a NdTe (100)/Ag2MoO4 (110) junction was studied in r2SCAN+rVV10 (remark: this method failed a lab check: work of separation), where its work of separation equals 1.97 J/m².
Within r2SCAN+rVV10, a Ti3B4 (001)/Na2S (110) junction (remark: this method failed a lab check: work of separation) is found to have a work of separation of 1.03 J/m².
Within r2SCAN+rVV10, an AlN (0001)A/K3Bi (0001) junction is found to have a work of separation of 1.30 J/m², a shortest distance across of 2.57 Å and an interface dipole of 1.69 eV.
Within r2SCAN+rVV10, an InGaO3 (0001)/BaAl2Te4 (100) junction is found to have a work of separation of 0.85 J/m², a shortest distance across of 1.75 Å and an interface dipole of -0.64 eV.
Within r2SCAN+rVV10, a MoGe2 (100)/Ti2AlN (0001) junction is found to have a work of separation of 4.21 J/m², a shortest distance across of 2.37 Å and a contact potential of -0.01 eV.
Within r2SCAN+rVV10, a Ca (111)/LiRhO2 (0001) junction (remark: this method failed a lab check: work of separation) is found to have a work of separation of 1.72 J/m².
Within r2SCAN+rVV10, CuPd (110)/Pb-ended PbTiO3 (100) (tetragonal perovskite type) (remark: this method failed a lab check: a work of adhesion's change between two substrates) is found to have a work of separation of 1.21 J/m², a work of adhesion (at most twice the metal's surface energy) of 1.21 J/m² and a contact angle of 112 degrees.
Within r2SCAN+rVV10, a SrF2 (111)/V2O5 (001) junction is found to have a work of separation of 0.22 J/m², a shortest distance across of 2.71 Å and an interface dipole of 0.27 eV.
a Ti5Si4 (001)/MgO (100) junction was studied in r2SCAN+rVV10 (remark: this method failed a lab check: work of separation), where its work of separation equals 1.32 J/m².
Within r2SCAN+rVV10, an Ir (111)/Se (10-10) junction (remark: this method failed a lab check: work of separation) is found to have a work of separation of 2.46 J/m².
Pm-3m VRh3(100) on Cmce Ba2PdF6(100) was studied in r2SCAN+rVV10 (remark: this method failed a lab check: work of separation), where its work of separation equals 1.55 J/m².
Within r2SCAN+rVV10, Au (111)/Ni2Si (101) (Co2Si type) is found to have a work of separation of 2.76 J/m², a work of adhesion (at most twice the metal's surface energy) of 2.45 J/m², a contact angle of 0 degrees and a spacing of 1.81 Å.
Ag(001) on Si3N4(0001) (β-silicon nitride structure) was studied in r2SCAN+rVV10 (remark: this method failed its lab check), where its work of separation equals 0.97 J/m², its work of adhesion (at most twice the metal's surface energy) equals 0.97 J/m² and its contact angle equals 105 degrees.
a SrGd2O4 (100)/BaNiF6 (11-20) junction was studied in r2SCAN+rVV10, where its work of separation equals 0.79 J/m², its shortest distance across equals 2.38 Å and its interface dipole equals -2.75 eV.
Within r2SCAN+rVV10, Tl(0001) on B-ended ZrB2(0001) (aluminium diboride structure) is found to have a work of separation of 2.03 J/m², a work of adhesion (at most twice the metal's surface energy) of 0.94 J/m², a contact angle of 0 degrees and a spacing of 2.36 Å.
Within r2SCAN+rVV10, W (110)/Re-ended ReB2 (0001) (rhenium diboride type) (remark: this method failed its lab check) is found to have a work of separation of 6.73 J/m², a work of adhesion (at most twice the metal's surface energy) of 6.73 J/m² and a contact angle of 44 degrees.